DFT results

Compound	Space group	Theory	MLIP-relaxed volume (no DFT relaxation) [Å³ per atom]	ΔE_f with both energy and relaxation from an ML potential instead of DFT [eV per atom]	Energy relative to competing phases from a machine-learning potential, on a geometry optimized with the potential but not with DFT [meV atom⁻¹]
triclinic Li₇NbO₁₀Si₂	P-1	a learned potential, on a structure that the potential relaxed and DFT didn't	9.78	-2.696	98
rhombohedral Na₃O₈Ru₂	R-3m	a learned potential, on a structure that the potential relaxed and DFT didn't	13.81	-1.150	75
tetragonal Li₂Na₂O₁₂Si₅	I-4	a learned potential, on a structure that the potential relaxed and DFT didn't	11.99	-2.901	62
Ba2H2Se	I4/mmm	a learned potential, on a structure that the potential relaxed and DFT didn't	23.53	-1.296	33
rhombohedral Ba₂O₉Os₂Sr₂	R-3m	a learned potential, on a structure that the potential relaxed and DFT didn't	15.67	-2.168	137
cubic Ni₈S₈V	Fm-3m	a learned potential, on a structure that the potential relaxed and DFT didn't	14.50	-0.544	8
tetragonal HgY₂	I4/mmm	a learned potential, on a structure that the potential relaxed and DFT didn't	27.55	-0.412	102
hexagonal ReS₆Ta₃	P6₃22	a learned potential, on a structure that the potential relaxed and DFT didn't	16.93	-1.068	39
PbBiFeS4	Pnma	a learned potential, on a structure that the potential relaxed and DFT didn't	24.18	-0.290	186
monoclinic B₂BeO₄	P2₁	a learned potential, on a structure that the potential relaxed and DFT didn't	11.49	-2.703	128
cubic BiCaLi	F-43m	a learned potential, on a structure that the potential relaxed and DFT didn't	30.52	-0.808	110
triclinic F₄LiPt	P-1	a learned potential, on a structure that the potential relaxed and DFT didn't	11.45	-1.861	118
hexagonal CaCo₃Ni₂	P6/mmm	a learned potential, on a structure that the potential relaxed and DFT didn't	13.87	0.041	110
orthorhombic F₄LiRu	Cmmm	a learned potential, on a structure that the potential relaxed and DFT didn't	11.02	-2.195	12
tetragonal CCo₈Sn₄Zr₄	P4₂/mmc	a learned potential, on a structure that the potential relaxed and DFT didn't	14.83	-0.285	168
Li3CuO3	Pmmm	a learned potential, on a structure that the potential relaxed and DFT didn't	9.69	-1.566	96